Simulation summary

Task: estimate the PBE0 result for LaOsSbO6 (P312).
Answer: mean atomic volume 14.0 A^3/atom